BEEF-vdW predicts that Ga7P6Sb (space group Cm) (remark: doubtful) has a conduction-band effective mass of 0.22 m_0. GAM predicts that Li4SnSiS6 (space group Cm) (remark: doubtful) has a conduction-band effective mass of 0.46 m_0.